| Formula | Symmetry | Theory | Result |
|---|---|---|---|
| Ra₃Ta₂VO₉ | No. 164 | r²SCAN+U | electron effective mass in the ab plane 1.1 m0; me*[001] 2.8 m0 |
| Sr₆MgW₄O₁₈ | No. 1 | r²SCAN+U | ΔHf -2.79 eV atom⁻¹ |
| K4Mg3VF12 | Im-3m | r²SCAN + spin-orbit coupling | magnetic polarization J (spin only) 0.13 T |
| ScPd4Au5 | P-1 | DFT-r2SCAN | D(EF) 0.30 per eV per atom |
| Mn₄InAlC₂ | No. 187 | DFT-r2SCAN | bulk modulus 144 GPa |
| ScTiRh6 | P4/mmm | DFT-r2SCAN | optical dielectric constant (real part, 633 nm) -9.8; imaginary dielectric function ε2(633 nm) 31 |
| MnNi₉Sn₂ | No. 123 | DFT-r2SCAN | principal component of the electric field gradient at the manganese site 0.41 ×10²¹ V/m²; electric field gradient asymmetry η at the manganese nucleus 0.00; magnitude of the Mn quadrupole coupling constant 3.29 MHz; maximum manganese nuclear quadrupole resonance (NQR) frequency 0.986 MHz; principal component of the electric field gradient at the tin site 0.80 ×10²¹ V/m²; electric field gradient asymmetry η at the tin nucleus 0.00 |
| USnF₆ | No. 13 | r²SCAN+rVV10 | atomic volume 15.2 Å³/atom |